Simulation summary

MgGeP2 (I-42d) was studied in PBEsol on HSE06 bands+SOC (remark: doubtful), where its mobility of electrons parallel to the c axis at T = 300 K equals 326.7 cm2/V·s.